First-principles data

We ran r2SCAN+rVV10 on orthorhombic KAgPuS3 (space group #63) and found that its CBM effective mass is 7.10 m_e.
When Rb2BiHBr6 (space group Cm) is calculated with r2SCAN+rVV10 shifted to the HSE06 gap, the lowest photon energy with direct absorption coefficient α_dir ≥ 1 μm⁻¹ is 4.06 eV, the calculated onset–gap separation (E_onset − E_gap) is 0.16 eV, the lowest photon energy with direct absorption coefficient α_dir ≥ 10 μm⁻¹ is 4.12 eV, the α_dir(589 nm) is 0.00 per μm and the maximum theoretical PV efficiency for a 0.5-micrometer-thick absorber (direct absorption only) is 0.0 %.
When orthorhombic La2RhPt (space group #38) is calculated with r2SCAN, the elastic stiffness C44 is 18.5 GPa, the elastic stiffness C55 is 37.8 GPa and the elastic stiffness C66 is 24.3 GPa.
We ran r2SCAN+U+rVV10 on rhombohedral Rb2PbMnI6 (space group #148) and found that its volume is 42.0 Å3/atom.
We ran r2SCAN+rVV10 shifted to the HSE06 gap on monoclinic LiPtCl4 (space group #15) and found that its long-wavelength refractive index is 2.17, its high-frequency relative permittivity is 4.73, its optical constant n at 589 nm is 3.32, its birefringence in the long-wavelength limit is 0.282, its birefringence value (Δn) at λ = 589 nm is 2.545 and its lowest photon energy with direct absorption coefficient α_dir ≥ 1 μm⁻¹ is 2.07 eV.
We ran r2SCAN on tetragonal Sr2CoSbN (space group #123) and found that its volume is 23.1 Å3/atom.
When monoclinic Y3Ga4Al2 (space group #12) is calculated with r2SCAN, the elastic stiffness C11 is 145 GPa, the elastic stiffness C12 is 44.2 GPa, the elastic stiffness C13 is 33.0 GPa, the elastic stiffness C22 is 189 GPa, the elastic stiffness C23 is 44.9 GPa and the elastic stiffness C33 is 157 GPa.
When monoclinic NaCaMgCrSi4O12 (space group #5) is calculated with r2SCAN+U shifted to the HSE06 gap, the n at 589 nm along the indicatrix axis 29° from the crystallographic c axis is 1.68, the index of refraction along b at a wavelength of 589 nm is 1.70 and the principal refractive index at 589 nm (46° from a) is 1.71.
We ran r2SCAN on trigonal TlCrSeO6 (space group #149) and found that its Tl 6s electron count per atom (filled states) is 0.8, its thallium 6s band centre (filled states only, Fermi level at zero) is -6.64 eV, its Tl 6p electron count per atom (filled states) is 0.7, its thallium 6p band centre (filled states only, Fermi level at zero) is -4.99 eV, its Cr 3d electron count per atom (filled states) is 4.1 and its chromium 3d band centre (filled states only, Fermi level at zero) is -2.17 eV.
When BaMg2IrGa (space group P4/mmm) is calculated with r2SCAN, the magnitude of e²qQ/h at the Mg site is 23.6 MHz, the highest zero-field quadrupole resonance frequency of the Mg nuclei is 6.99 MHz, the Vzz at the Ga nucleus is -21.2 ×10²¹ V/m², the η of the EFG at Ga is 0.00, the magnitude of e²qQ/h at the Ga site is 87.7 MHz and the highest zero-field quadrupole resonance frequency of the Ga nuclei is 43.9 MHz.
When orthorhombic Mn5Ir (space group #65) is calculated with r2SCAN, the shear elastic modulus is 77.7 GPa, the E-modulus is 188 GPa, the lateral contraction ratio ν is 0.21, the ρ is 9.20 g cm⁻³, the bulk modulus −V(∂P/∂V) is 107 GPa and the universal anisotropic index is 1.1.
We ran r2SCAN on tetragonal CaAu2GaSn (space group #129) and found that its ρλ along the worst axis is 31.8 ×10⁻¹⁶ Ω m².
We ran r2SCAN on Mg2GaAl (space group C2/m) and found that its elastic stiffness C11 is 99.0 GPa, its elastic stiffness C12 is 35.0 GPa, its elastic stiffness C13 is 38.3 GPa, its elastic stiffness C22 is 105 GPa, its elastic stiffness C23 is 29.8 GPa and its elastic stiffness C33 is 103 GPa.
When RhCuSn4 (space group I4/mcm) is calculated with r2SCAN, the volume is 20.4 Å3/atom.
When monoclinic Sc8CoAg2 (space group #8) is calculated with r2SCAN, the saturation magnetisation μ_0M_s is 0.046 T and the spin polarisation at the Fermi level is 2 %.
When monoclinic C16H16 (space group #14) is calculated with r2SCAN+rVV10, the ⟨q_Bader⟩(C) is -0.02 e and the ⟨q_Bader⟩(H) is 0.02 e.